First-principles data

orthorhombic cadmium metaborate in Cccm, No. 66; GGA-PBEsol; extinction coefficient at 193 nm: 0.511
SrTaNO2 in Pmc21, +2% uniaxial strain along [010]; GGA-PBEsol (remark: doubtful: two programs disagree under PBEsol); extinction coefficient at 193 nm: 1.171
monoclinic Li8Se3SO16 in P2, No. 3; GGA-PBEsol; extinction coefficient at 193 nm: 0.416
tetragonal sodium hydrogen selenide in P4mm, No. 99; N12; extinction coefficient at 193 nm: 1.405; zero-frequency electronic refractive index (directional average): 1.711
tetragonal ordered MgSe0.8Te0.2 in I4/mmm, No. 139; GGA-PBEsol; extinction coefficient at 193 nm: 2.454
GaB3NPAs2 in Cm; GGA-PBEsol; extinction coefficient at 193 nm: 3.158
Sc6TeO12 in R-3, at 12 GPa; HSE (remark: doubtful: two programs disagree under PBEsol); extinction coefficient at 193 nm: 0.072
monoclinic PSeCl in P2_1/m, No. 11; vdW-DF2; extinction coefficient at 193 nm: 1.612
cubic tin cadmium sulfide Sn3CdS4 in P-43m, No. 215; GGA-PBEsol; extinction coefficient at 193 nm: 2.043
triclinic Al2SSeTe in P1, No. 1, 62% unlike-species pairs, P1 ordering; GGA-PBEsol (remark: doubtful: it relaxed to a cell whose proportions differ from the given one's by over 8%); extinction coefficient at 193 nm: 2.198; zero-frequency electronic refractive index (directional average): 2.572
Pb2AlTaO6 in P4/mmm; GGA-PBEsol; extinction coefficient at 193 nm: 2.107
monoclinic HSbS2 in C2/m, No. 12; rev-vdW-DF2; extinction coefficient at 193 nm: 1.797
trigonal Sr2SeI2 in P-3m1, No. 164; rev-vdW-DF2; extinction coefficient at 193 nm: 1.502
tetragonal ordered HfFeIrAl0.5Ga0.5 in P-4m2, No. 115; GGA-PBEsol (remark: doubtful: two programs disagree under PBEsol); extinction coefficient at 193 nm: 2.465
orthorhombic lithium silver chloride LiAg2Cl3 in Cmcm, No. 63; GGA-PBEsol (remark: doubtful: it relaxed to a cell whose proportions differ from the given one's by over 8%); extinction coefficient at 193 nm: 0.829; zero-frequency electronic refractive index (directional average): 2.147
orthorhombic ScSeCl in Pmmn, No. 59; rev-vdW-DF2; extinction coefficient at 193 nm: 1.364